Simulation summary

Within r²SCAN, the 193Ir Mössbauer spectrum of Mg6IrAg3 (P21/m) is found to have a δ$_{IS}$ (Ir, rel. to Ir metal) of 0.12 mm/s.
Within r²SCAN, the 193Ir Mössbauer spectrum of Ti6Ir2In (C2/m) is found to have a δ$_{IS}$ (Ir, rel. to Ir metal) of 1.59 mm/s.
The 193Ir Mössbauer spectrum of Ir$_2$Pd$_3$ (R$\bar{3}$m) was studied in r²SCAN, where its δ$_{IS}$ (Ir, rel. to Ir metal) equals 0.12 mm/s.
The 193Ir Mössbauer spectrum of CaIrB (Cmce) was studied in r²SCAN, where its δ$_{IS}$ (Ir, rel. to Ir metal) equals 1.93 mm/s.
The 193Ir Mössbauer spectrum of Ta6W5Ir (Immm) was studied in r²SCAN, where its δ$_{IS}$ (Ir, rel. to Ir metal) equals 1.11 mm/s.
The 193Ir Mössbauer spectrum of LaIrPN (P4/nmm) was studied in r²SCAN, where its δ$_{IS}$ (Ir, rel. to Ir metal) equals -0.79 mm/s.
The 193Ir Mössbauer spectrum of Sc$_2$Ir (Pnma) was studied in r²SCAN, where its δ$_{IS}$ (Ir, rel. to Ir metal) equals 2.70 mm/s.
Within r²SCAN, the 193Ir Mössbauer spectrum of ZnIrF6 (P-31c) is found to have a δ$_{IS}$ (Ir, rel. to Ir metal) of -1.84 mm/s.
The 193Ir Mössbauer spectrum of Ca4IrIn (C2/c) was studied in r²SCAN, where its δ$_{IS}$ (Ir, rel. to Ir metal) equals 1.67 mm/s.
The 193Ir Mössbauer spectrum of Ti4IrS8 (C2/m) was studied in r²SCAN, where its δ$_{IS}$ (Ir, rel. to Ir metal) equals -1.46 mm/s.
The 193Ir Mössbauer spectrum of BaIr$_4$B$_4$ (P4$_2$/n) was studied in r²SCAN, where its δ$_{IS}$ (Ir, rel. to Ir metal) equals 0.05 mm/s.
Within r²SCAN, the 193Ir Mössbauer spectrum of MgHfIrIn (P4mm) is found to have a δ$_{IS}$ (Ir, rel. to Ir metal) of 0.79 mm/s.
Within r2SCAN+rVV10, the 193Ir Mössbauer spectrum of Ba$_8$IrPt$_3$ (R$\bar{3}$m) is found to have a δ$_{IS}$ (Ir, rel. to Ir metal) of 3.06 mm/s.
The 193Ir Mössbauer spectrum of IrOF2 (Pca21) was studied in r2SCAN+rVV10, where its δ$_{IS}$ (Ir, rel. to Ir metal) equals -1.45 mm/s.
Within r²SCAN, the 193Ir Mössbauer spectrum of MgNi$_2$IrC (P4/mmm) is found to have a δ$_{IS}$ (Ir, rel. to Ir metal) of 0.02 mm/s.
The 193Ir Mössbauer spectrum of Nb$_6$IrAu (Pm$\bar{3}$) was studied in r²SCAN, where its δ$_{IS}$ (Ir, rel. to Ir metal) equals 1.67 mm/s and its quadrupole splitting (QS) at the Ir site equals 0.00 mm/s.
Within r²SCAN, the 193Ir Mössbauer spectrum of Nb$_{14}$RhIr (Cmmm) is found to have a δ$_{IS}$ (Ir, rel. to Ir metal) of 1.65 mm/s.
The 193Ir Mössbauer spectrum of IrCu5Ga2 (Pbam) was studied in r²SCAN, where its δ$_{IS}$ (Ir, rel. to Ir metal) equals -0.47 mm/s.
Within r²SCAN, the 193Ir Mössbauer spectrum of Sr$_8$Ir$_2$In (C2/m) is found to have a δ$_{IS}$ (Ir, rel. to Ir metal) of 2.06 mm/s.
The 193Ir Mössbauer spectrum of HfFeIrAl (F$\bar{4}$3m) was studied in r²SCAN, where its δ$_{IS}$ (Ir, rel. to Ir metal) equals 0.84 mm/s and its quadrupole splitting (QS) at the Ir site equals 0.00 mm/s.
Within r²SCAN, the 193Ir Mössbauer spectrum of YIr$_2$O$_6$ (P$\bar{3}$1m) is found to have a δ$_{IS}$ (Ir, rel. to Ir metal) of -0.56 mm/s.
Within r²SCAN, the 193Ir Mössbauer spectrum of Ba$_2$Ir$_2$Sn (C2/c) is found to have a δ$_{IS}$ (Ir, rel. to Ir metal) of 1.41 mm/s.
The 193Ir Mössbauer spectrum of Fe4IrGa (P4/mmm) was studied in r²SCAN, where its δ$_{IS}$ (Ir, rel. to Ir metal) equals 0.13 mm/s.
Within r²SCAN, the 193Ir Mössbauer spectrum of Fe3RhIr3 (P63/m) is found to have a δ$_{IS}$ (Ir, rel. to Ir metal) of 0.50 mm/s.
Within r²SCAN, the 193Ir Mössbauer spectrum of Zr$_3$Ir$_2$Sn$_3$ (P$\bar{6}$2m) is found to have a δ$_{IS}$ (Ir, rel. to Ir metal) of 0.78 mm/s.
The 193Ir Mössbauer spectrum of BaIrAuGa$_2$ (P4/mmm) was studied in r²SCAN, where its δ$_{IS}$ (Ir, rel. to Ir metal) equals 0.32 mm/s.
The 193Ir Mössbauer spectrum of RuIrBi$_6$ (C2/m) was studied in r2SCAN+rVV10, where its δ$_{IS}$ (Ir, rel. to Ir metal) equals -0.63 mm/s.
Within r²SCAN, the 193Ir Mössbauer spectrum of CaIrGa (Imma) is found to have a δ$_{IS}$ (Ir, rel. to Ir metal) of 0.15 mm/s.
Within r²SCAN, the 193Ir Mössbauer spectrum of CaIrSi$_2$ (Cmcm) is found to have a δ$_{IS}$ (Ir, rel. to Ir metal) of 1.26 mm/s.
Within r²SCAN, the 193Ir Mössbauer spectrum of Ti$_8$Ir$_2$Ga (C2/m) is found to have a δ$_{IS}$ (Ir, rel. to Ir metal) of 1.82 mm/s.
The 193Ir Mössbauer spectrum of NiIrCu2 (C2/m) was studied in r²SCAN, where its δ$_{IS}$ (Ir, rel. to Ir metal) equals 0.83 mm/s.
The 193Ir Mössbauer spectrum of CaRhIrSn$_2$ (P4/nmm) was studied in r²SCAN, where its δ$_{IS}$ (Ir, rel. to Ir metal) equals 0.43 mm/s.